rhombohedral ordered KBr₀.₂Cl₀.₈ in R3̄m, rhombohedral by r2SCAN+rVV10 -> splitting of the top two valence bands 0.00 eV
tetragonal AgGaSiSe₄ in I4̄, tetragonal by r2SCAN+rVV10 -> splitting of the top two valence bands 0.63 eV
C30H16N4 in P-1 by r2SCAN+rVV10 -> splitting of the top two valence bands 0.50 eV
Cs2SeBr2F4 in I4/mmm by r2SCAN+rVV10 -> splitting of the top two valence bands 1.15 eV
trigonal CaSn₂Te₃ in P3̄m1, trigonal by r2SCAN+rVV10 -> splitting of the top two valence bands 1.34 eV
tetragonal Li₈N₂Te in I4₁md, tetragonal by r2SCAN meta-GGA -> splitting of the top two valence bands 0.00 eV
tetragonal K₂MgV₂O₇ in P4₂/mnm, tetragonal by r2SCAN meta-GGA -> splitting of the top two valence bands 0.00 eV
cubic Li₁₀B₁₄O₂₅Br₂ in F23, cubic by r2SCAN meta-GGA -> splitting of the top two valence bands 0.00 eV
C27H24FeN2 in P1 by r2SCAN+rVV10 -> splitting of the top two valence bands 0.00 eV
monoclinic C₆H₁₀F₆N₂Si in P2/c, monoclinic by r2SCAN+rVV10 -> splitting of the top two valence bands 0.00 eV
LiHg2AlS4 in I-4 by r2SCAN meta-GGA -> splitting of the top two valence bands 0.00 eV
monoclinic Na₂BaCeBr₈ in P2/m, monoclinic by r2SCAN+rVV10 -> splitting of the top two valence bands 0.40 eV
rhombohedral Rb₄MgBr₆ in R3̄c, rhombohedral by r2SCAN+rVV10 -> splitting of the top two valence bands 0.00 eV
Sr2PdF6 in Cmce by r2SCAN meta-GGA -> splitting of the top two valence bands 0.00 eV
hexagonal La₃AgGeTe₇ in P6₃, hexagonal by r2SCAN+rVV10 -> splitting of the top two valence bands 0.01 eV
triclinic C₂₄H₃₂N₁₀O₁₀Zn in P1̄, triclinic by r2SCAN+rVV10 -> splitting of the top two valence bands 0.03 eV
C10H9NO2Se in P-1 by r2SCAN+rVV10 -> splitting of the top two valence bands 0.24 eV
ZnSiF6 in P-31c by r2SCAN meta-GGA -> splitting of the top two valence bands 0.01 eV
weberite-type La3TaO7 in Cmcm by r2SCAN meta-GGA -> splitting of the top two valence bands 0.03 eV
rhombohedral Cs₂KAg₃As₂ in R3̄m, rhombohedral by r2SCAN+rVV10 -> splitting of the top two valence bands 0.07 eV
monoclinic YGeF₇ in P2₁/c, monoclinic by r2SCAN meta-GGA -> splitting of the top two valence bands 0.00 eV
C2O2Cl4 in P21/c by r2SCAN+rVV10 -> splitting of the top two valence bands 0.00 eV
tetragonal CuCd₂GaSe₄ in I4̄2m, tetragonal by r2SCAN+rVV10 -> splitting of the top two valence bands 0.00 eV
triclinic CdC₂O₂N₂H₆I₂ in P1̄, triclinic by r2SCAN+rVV10 -> splitting of the top two valence bands 0.59 eV
trigonal RbErGeBr₆ in P312, trigonal by r2SCAN+rVV10 -> splitting of the top two valence bands 0.91 eV
trigonal CsSmW₂O₈ in P3̄m1, trigonal by r2SCAN meta-GGA -> splitting of the top two valence bands 0.00 eV
C11H16N2O2SiW in P-1 by r2SCAN+rVV10 -> splitting of the top two valence bands 0.06 eV
trigonal Tl₃Sc(BO₃)₂ in P3̄m1, trigonal by r2SCAN meta-GGA -> splitting of the top two valence bands 0.27 eV
orthorhombic SrGe₂O₅ in Cmce, orthorhombic by r2SCAN meta-GGA -> splitting of the top two valence bands 0.00 eV
monoclinic C₉H₁₆O₅ in P2₁, monoclinic by r2SCAN+rVV10 -> splitting of the top two valence bands 0.00 eV
triclinic BaHg₂(BO₃)₂ in P1̄, triclinic by r2SCAN meta-GGA -> splitting of the top two valence bands 0.30 eV
C24H30Cl2N6Pd in P-1 by r2SCAN+rVV10 -> splitting of the top two valence bands 0.00 eV